PBEsol run on Cd2HgSe3 (Cc), -1.5% biaxial strain in the (001) plane finished: energy relative to the unstrained cell = 3.267 meV/atom, mean in-plane stress, positive in tension = -1.253 GPa
LDA run on Mo2WTiSi4 (Pmm2) finished: density of states within about 0.2 eV of the Fermi level = 0.488 states/eV per atom
HSE06 run on Ga2Al2PSb3 (Fmm2) finished: formation energy = -0.32 eV per atom
SG4 run on YScV2O8 (I-4m2) finished: hole mass (harmonic mean over directions) = 4.241 m_e, shear modulus (Hill average) = 51.55 GPa, Young's modulus (Hill average) = 138.1 GPa, highest zone-centre vibration of the computed cell = 922.0 cm⁻¹, energy of mixing from YVO4 and ScVO4 in the I41/amd structure = 14.42 meV/atom, Poisson's ratio (Hill average) = 0.340
HISS run on Tl2HfZrS4Cl2 (Pm) finished: volume = 26.9 Å³ per atom
HSE06 run on Nb3Co4Zn (R-3m), on the lattice of Cr3Co4Zn finished: calculated band gap = 0.00 eV
HSE06+BSE run on palmierite-type barium orthovanadate, +0.75% uniaxial strain along [1-100] (remark: doubtful: the result may have an error that comes from the set-up or the analysis) finished: energy of the lowest bright exciton = 4.014 eV
r2SCAN run on ordered Hf0.5Ti0.5Ga (P4/mmm) finished: density = 9.042 g/cm³, mean distance to the nearest neighbour = 2.867 Å, lattice constant a = 4.088 Å, lattice constant c = 4.021 Å, mean distance from the Ga site to its 12 nearest neighbours = 2.875 Å
HSE12s run on Ni2CuAl2 (P3m1) finished: volume = 13.1 Å³ per atom
PBEsol run on Zr2TiCu2In3 (Amm2) finished: calculated band gap = 0.00 eV
HISS+SOC run on cubic antiperovskite Sr3PbO, +2% biaxial strain in the (110) plane, other dimensions held (remark: doubtful: the gap is so narrow that the bands may be crossed or inverted) finished: calculated band gap = 0.04 eV
HISS run on IrRh (P4/mmm) finished: density of states within about 0.2 eV of the Fermi level = 0.736 states/eV per atom, mean Fermi velocity = 7.633 10⁵ m/s